DFT results

[HISS] U2N3 in P-3m1, No. 164: net moment = 0.60 μB per atom
[DFT (LDA)] BaIrRhB2 in I-4m2, (100) surface, 5.8 Å film: density of states within about 0.2 eV of the Fermi level = 0.496 states/eV per atom
[DFT (PBEsol)] HfTi3Cu2 in P4mm: lowest optical phonon at the zone centre (negative if imaginary) = 88.30 cm⁻¹
[DFT (r2SCAN)] Nb3S4 in P63/m, Ru substituting for Nb, 1 in 12: lattice constant a = 9.647 Å, lattice constant c = 3.383 Å, mean distance from the doped site to its 8 nearest neighbours = 2.583 Å, change in volume per atom = -0.245 %
[hybrid DFT (HSE06)] Pt2Ni3Al5 in P4/mmm, No. 123: density of states within about 0.2 eV of the Fermi level = 0.294 states/eV per atom
[PET-OMat-S (machine-learned potential)] Si2Te3, neutral tellurium antisite on the silicon site (4-fold site) in a sheet, 30-atom supercell, Si-rich conditions: defect formation energy = 0.99 eV
[DFT (r2SCAN)] La3IrSn3Ge2 in P-62m, (10-10) surface, 6.6 Å film: density of states within about 0.2 eV of the Fermi level = 0.541 states/eV per atom
[mBEEF] Ga3BNAs3 in Cm, No. 8, (010) face, 9.1 Å thick film: electron affinity = 4.38 eV
[PET-OMat-S (machine-learned potential)] SrRuIrGa2 in I-4m2, (100) surface, 10.6 Å film: surface energy = 1.30 J/m²
[DFT (r2SCAN)] Sc3CoAl5 in Amm2, No. 38, neutral cobalt interstitial, supercell of 36 atoms: density of states within about 0.4 eV of the Fermi level = 0.496 states/eV per atom
[HISS] Zr4ZnIn in C2/m: calculated band gap = 0.00 eV
[PET-OMAD-S (machine-learned potential)] B2 CsH, (110) face, 13.1 Å thick film: surface energy = 0.17 J/m²
[PET-OMat-S (machine-learned potential)] AuSn4Sb3 in Pmn21, neutral Sn-on-Au antisite, 32-atom cell, from the pure elements: defect formation energy = 0.88 eV
[DFT (r2SCAN)] SrBiO3 in R-3, No. 148, (11-20) face, 12.2 Å thick film: calculated band gap = 1.39 eV
[DFT (r2SCAN)] CsCl-type RuSi in Pm-3m, No. 221, silicon-site manganese, 1 of 16 replaced: density of states within about 0.4 eV of the Fermi level = 0.177 states/eV per atom, spin polarisation near the Fermi level = 20.12 %, net spin moment of the cell = 4.363 μB, largest spin moment on one atom = 3.842 μB
[DFT (PBEsol)] Y5Ir2 in C2/c: volume = 25.4 Å³ per atom
[HSE12] CsSrSbBr6 in P312, No. 149, (11-20) face, 11.4 Å thick film (remark: doubtful: the cells may differ in a second way, such as a distortion that only some of them made, so their differences needn't come from the stated change): ionization potential = 7.22 eV
[r2SCAN+rVV10] Ga2TeSe in C2/m, sheet, 2 layers: ionization potential = 5.41 eV
[DFT (r2SCAN)] FePdNi2Pt in P1: net moment = 1.07 μB per atom
[hybrid DFT (HSE06)] Sr2Pd4Zn5 in Fmmm, No. 69, zinc-site cadmium (site 3 of 3), 1 of 15 replaced: density of states within about 0.4 eV of the Fermi level = 0.298 states/eV per atom
[hybrid DFT (HSE06)] Li4SnSiS6 in P1: energy of mixing from Li2SiS3 and Li2SnS3 in the Cc structure = 2.885 meV/atom
[hybrid DFT (HSE06)] Zr2Ti2VN5 in I4mm, No. 107: density of states within about 0.2 eV of the Fermi level = 0.369 states/eV per atom
[optB88-vdW] AuZn5 in P21/m, No. 11, (001) face, 11.3 Å thick film (remark: doubtful: it includes the strain energy of another functional's geometry): surface energy = 1.36 J/m²
[r2SCAN+rVV10] Y3NiIn2Ga3 in P-62m, No. 189: energy of formation = -0.63 eV per atom